First-principles data

| formula | symmetry | case | theory | result |
|---|---|---|---|---|
| BN (boron nitride) | Fmm2, #42 | under biaxial strain of +1% in the (010) plane, other dimensions fixed | rev-vdW-DF2 | strain-induced change in total energy 5.768 meV atom⁻¹; average in-plane stress (tensile positive) 10.19 GPa |
| Cu2O (cuprous oxide) | Pn-3m, #224 | uniaxial strain ε = +0.5% along [001] | DFT-r2SCAN | strain-induced change in total energy 0.024 meV atom⁻¹; tension-positive uniaxial stress 0.226 GPa |
| ScAuGe | P6_3mc, #186 | (0001) in-plane biaxial strain of +0.5% | DFT-PBEsol | strain-induced change in total energy 0.775 meV atom⁻¹; average in-plane stress (tensile positive) 1.355 GPa |
| CaO (calcium oxide) | - | uniaxial strain ε = -0.8% along [111] | rigid-ion Morse (force field) | strain-induced change in total energy 0.327 meV atom⁻¹; tension-positive uniaxial stress -0.953 GPa |
| GeSiC2 | P-6m2 | -3% uniaxial strain along [1-100] | PBE+D3 | strain-induced change in total energy 18.07 meV atom⁻¹; tension-positive uniaxial stress -12.11 GPa |
| GeC (germanium carbide) | R-3m, #166 | under biaxial strain of +2.4% in the (0001) plane, other dimensions fixed | DFT-PBEsol | strain-induced change in total energy 18.28 meV atom⁻¹; average in-plane stress (tensile positive) 9.562 GPa |
| AlB2N3 | I-4m2 | -1% biaxial strain in the (100) plane | PET-OMat-S (machine-learned potential) | strain-induced change in total energy 3.648 meV atom⁻¹; average in-plane stress (tensile positive) -7.926 GPa |
| antifluorite sodium telluride | - | uniaxial strain ε = -1.6% along [110] | SCAN | strain-induced change in total energy 0.895 meV atom⁻¹; tension-positive uniaxial stress -0.460 GPa |